Simulation summary

Q: What does HSE06+D3(BJ) give for C11H12FIN4O3 (P1, #1) (at 1 gigapascals)?
A: The computed smallest direct gap is 3.975 eV and the directional harmonic mean hole mass ⟨1/m_h*⟩⁻¹ is 2.101 m₀.

Q: What does PBEsol+DMFT give for FeOBr (P2/c)?
A: The computed E_gap is 3.98 eV.